DFT results

Calculations on gaseous GeCl3(StBu) (name: (tert-butanethiolato)trichlorogermane) with ωB97M-V//ωB97X-D3(BJ) yield a S 3p weight in the hole orbital created by vertical ionization of 85 %, a Cl 3p weight in the hole orbital created by vertical ionization of 5 %, a C 2p weight in the hole orbital created by vertical ionization of 5 % and a r$_{rms}$ of the orbital vacated on vertical ionisation of 1.6 Å.

With hybrid DFT (HSE06), we obtain for interstitial O next to interstitial O in monoclinic ZrO2 [P21/c] (in its lowest form at each charge) (remark: the supercell may bias an open shell's anisotropy; not checked against measurements) a thermodynamic transition level ε(+2/+1) relative to the valence band maximum at a hydrostatic volumetric strain of -1.5% of 1.250 eV, a thermodynamic transition level ε(+2/+1) relative to the valence band maximum at a hydrostatic volumetric strain of +1.5% of 1.252 eV, a thermodynamic transition level ε(+2/+1) relative to the valence band maximum under -2% biaxial strain in the (001) plane of 1.285 eV, a thermodynamic transition level ε(+2/+1) relative to the valence band maximum under +2% biaxial strain in the (001) plane of 1.208 eV, a (+2/+1) charge transition level above the VBM at -1% strain under uniaxial stress along [100] of 1.246 eV and a (+2/+1) charge transition level above the VBM at +1% strain under uniaxial stress along [100] of 1.241 eV.

Calculations on the reaction SiH3CH3(g) → SiH2CH3* + H* (dissociative adsorption; SiH2CH3 goes to the C atom and H to the Si atom) at an atom of a step's edge and a top atom bonded to it (bare Si and bare C) on otherwise H-covered 4H-SiC(000-1) with bilayer steps (2.62 nm² cell) with transition-state theory on ωB97M-V//r2SCAN+rVV10 (remark: r2SCAN+rVV10 missed its lab check on barriers) yield a lg(r/s⁻¹) per free surface site, gas → TS, 1 Torr, 1100 °C of 2.2, a lg(r/s⁻¹) per free surface site, gas → TS, 1 Torr, 1350 °C of 2.2, a lg(r/s⁻¹) per free surface site, gas → TS, 1 Torr, 1600 °C of 2.2, a log10[k(1100 °C)/s⁻¹], starting from the adsorbed state of 10.6, a log10[k(1350 °C)/s⁻¹], starting from the adsorbed state of 10.8 and a log10[k(1600 °C)/s⁻¹], starting from the adsorbed state of 10.9.

With r2SCAN-D4/SMD//B3LYP-D4, we obtain for the aqueous cleavage of the Ga-N bond of GaCl2(H2O)-NH2 (a cluster model of GaN) by OH⁻ (3 further explicit waters, etchant at 1 mol/L, hydrolysis) (remark: this method missed its lab check; includes the metal's uptake of water; the metal may hold too few waters) a ΔG of the reactant complex vs. separated reactants (25 °C) of -29.9 kJ mol⁻¹, a ΔG‡ (Ga–N cleavage, 25 °C, vs. separated reactants) of -3.2 kJ mol⁻¹ and a Gibbs energy ΔG of the post-reactive complex relative to the reactants at infinite separation (25 °C) of -22.3 kJ mol⁻¹.

With RPBE//rev-vdW-DF2, we obtain for the CCHCH(C)O/Ir(111) adsorption system (remark: the same calculation in rev-vdW-DF2 missed its lab check) an energy of formation from CH$_{4}$(g), H$_{2}$O(g) and H$_{2}$(g) of 7.02 eV.

Calculations on the transition state of the gas-phase reaction HfCpCl3 + Si(OCH3)(OSiH3)3 → Hf(OSi(OSiH3)3)Cl3 + cyclo[CH(CH3)CHCHCHCH] (singlet path; second reactant: a molecular model of a methoxy group; surface modeled: silica) with ωB97X-D3(BJ) (remark: another of the model's groups binds in the highest saddle, which may lie too low) yield an absolute value of the imaginary frequency of 628 1/cm, a d(Hf–O) of the additional bond between the reactants of 2.29 Å, a bond order (Mayer) of the additional Hf···O bonding interaction between the reactants of 0.33, a length of the additional C–C bond between the two reactants of 2.58 Å, a C–C Mayer bond order (additional bond between the reactants) of 0.13 and a sum of Hirshfeld charges on the atoms of the first reactant of -0.16 e.

Calculations on the reaction La-O + H2O → La-OH + H-O of one molecule with one La-O bond in amorphous La2Si2O7 (at one 2.16 Å bond picked for a low transition state, with the attacked La bonded to 6 O, and the leaving O to 3 La at angles of 127° and 138° to the bond) with r2SCAN+rVV10 (remark: a learned potential made the glass; other bonds change too) yield a change in zero-point energy on forming the prereaction complex from the gas-phase molecule and the empty glass of 0.12 eV.

Calculations on Al at an interstitial site ($\mathrm{Al_{i}}$) in c-BAs (defects of charge +1 at 1 × 10²⁰ cm⁻³, no scattering by free electrons or holes) with HSE06 (partly with r2SCAN force constants) + T-matrix and Boltzmann transport (remark: the same calculation in r2SCAN missed its lab check on dopants that give free carriers; rough, as its electronic state depends on the k-points; the force constants are rough) yield a phonon thermal conductivity degradation (T = 300 K) of 92 % and a thermal resistivity increment ΔW (300 K) of 6.9 m K/kW.